First-principles data

Formula & Symmetry & System & Theory & Result \\
\hline
Sc4Ni3Rh & Pmmm & - & r2SCAN & absorption of a small sphere in water (400 to 700 nm) 21 μm²/μm³; absorption of a small sphere in water (700 to 1350 nm) 7.8 μm²/μm³ \\
Ba3MnPu2O9 & P-3m1, No. 164 & - & r²SCAN+U & nearest neighbours (Pu–O) 2.10 Å; nearest neighbours (Mn–O) 2.12 Å; nearest neighbours (Ba–O) 2.94 Å \\
KBaAs & P63/mmc, No. 194 & - & r²SCAN+rVV10 shifted to the HSE06 gap & calculated onset above band gap 0.31 eV; onset of direct absorption at 10 per μm 2.10 eV; direct absorption at 589 nm 10 per μm; efficiency of an ideal solar cell 0.5 μm thick by direct absorption 23.6 % \\
Bi4FeAl7O18 & P2 & - & r²SCAN+U & net magnetic moment 0.00 μB/atom \\
Sc2RuAg & P4/mmm, No. 123 & - & r2SCAN & electrons per atom (filled shells, Sc 3d) 1.8; band centre from the Fermi level (filled shells, Sc 3d) -2.04 eV; electrons per atom (filled shells, Ru 4d) 7.5; band centre from the Fermi level (filled shells, Ru 4d) -2.24 eV; electrons per atom (filled shells, Ag 4d) 9.8; band centre from the Fermi level (filled shells, Ag 4d) -5.42 eV \\
Ca3LaMg4 & P4/mmm, No. 123 & - & r2SCAN & absorption of a small sphere in water (400 to 700 nm) 30 μm²/μm³; absorption of a small sphere in water (700 to 1350 nm) 6.9 μm²/μm³ \\
Ta4Co5 & I4/mmm, No. 139 & - & r2SCAN & calculated band gap 0.00 eV \\
CrNi5 & P-62m & - & r2SCAN & volume 10.9 Å³/atom \\
Li2(OH)Cl & Pnma & - & r2SCAN & mean electron effective mass 0.59 m_e \\
Ba5Mo2O10 & Cc, No. 9 & - & r²SCAN+U & electron density of states mass 6.9 m_e; effective density of conduction states at 300 K 4.6e+20 per cm³; distance to the next conduction band of its spin 0.00 eV; hole mass 20 m_e; hole density of states mass 9.6 m_e; effective density of valence states at 300 K 7.5e+20 per cm³ \\
PaZrSe4 & C2/m, No. 12 & - & r²SCAN+rVV10 & states at Fermi level with spin-orbit coupling 0.58 per eV per atom \\
Sr(OH)At & Pnma, No. 62 & - & r2SCAN & electrons per atom (filled shells, O 2p) 5.2; band centre from the valence band top (filled shells, O 2p) -3.03 eV; electrons per atom (filled shells, H 1s) 0.3; band centre from the valence band top (filled shells, H 1s) -5.74 eV; electrons per atom (filled shells, At 6p) 5.7; band centre from the valence band top (filled shells, At 6p) -1.24 eV \\
MnCo3Ge2 & P-3m1, No. 164 & - & r2SCAN & electrons per atom (filled shells, Mn 3d) 5.8; band centre from the Fermi level (filled shells, Mn 3d) -2.57 eV; electrons per atom (filled shells, Co 3d) 8.0; band centre from the Fermi level (filled shells, Co 3d) -2.11 eV; electrons per atom (filled shells, Ge 4s) 1.4; band centre from the Fermi level (filled shells, Ge 4s) -9.98 eV \\
YFe4Sb2 & P42/mnm, No. 136 & - & r2SCAN & electrons per atom (filled shells, Y 4d) 2.4; band centre from the Fermi level (filled shells, Y 4d) -2.57 eV; electrons per atom (filled shells, Fe 3d) 6.8; band centre from the Fermi level (filled shells, Fe 3d) -2.74 eV; electrons per atom (filled shells, Sb 5s) 1.5; band centre from the Fermi level (filled shells, Sb 5s) -10.60 eV \\
CuSe6F2 & P-1, No. 2 & - & r²SCAN+rVV10 & elastic constant (C45) 7.1 GPa; elastic constant (C46) -0.2 GPa; elastic constant (C56) 0.0 GPa \\
UBrF2 & Cmcm, No. 63 & - & r²SCAN+U shifted to the HSE06 gap & refractive index at long wavelengths 1.85; electronic permittivity 3.44; refractive index at 589 nm 1.90; birefringence at long wavelengths 0.171; birefringence at 589 nm 0.193; Abbe number 25 \\
Ca3Mg3Zn2 & P-62m, No. 189 & - & r2SCAN & states at the Fermi level per eV per atom of its element (Ca 3d) 0.78; states at the Fermi level per eV per atom of its element (Zn 3d) 0.005 \\
Zn3SnS2F6 & P-3m1, No. 164 & 119Sn Mössbauer effect & r2SCAN & isomer shift against CaSnO3 or SnO2 (Sn) -0.22 mm/s; quadrupole splitting (Sn) 0.05 mm/s; field gradient Vzz (Sn) -0.56 ×10²¹ V/m²; field gradient's asymmetry (Sn) 0.00 \\
CaMg3Cu8 & R3m, No. 160 & - & r2SCAN & elastic constant (C11) 154 GPa; elastic constant (C12) 69.3 GPa; elastic constant (C13) 62.4 GPa; elastic constant (C33) 149 GPa; elastic constant (C44) 34.9 GPa; elastic constant (C14) -7.3 GPa \\
BiTa7O19 & P-6c2, No. 188 & - & HSE06 & calculated band gap 4.45 eV \\
margarite (CaAl4Si2O10(OH)2) & - & - & r2SCAN & bulk modulus 112 GPa \\
CaNiCu & Cm, No. 8 & - & r2SCAN & states at the Fermi level 0.49 per eV per atom \\
Ti3Co & I-42m, No. 121 & - & r2SCAN & mean Bader basin volume (Ti) 13.2 Å³; mean Bader basin volume (Co) 21.2 Å³ \\
Ba3P2S8 & P-3m1, No. 164 & - & r²SCAN+rVV10 shifted to the HSE06 gap & refractive index at 589 nm (across c) 2.30; refractive index at 589 nm (along c) 2.35 \\